Simulation summary

InGaAl3P5 (R3m), +3.6% biaxial strain in the (0001) plane, other dimensions held
functional: SCAN
electron effective mass: 0.16 m0

La2CdZnAs2O2 (P-4m2)
functional: LDA
calculated direct gap Eg,dir: 0.739 eV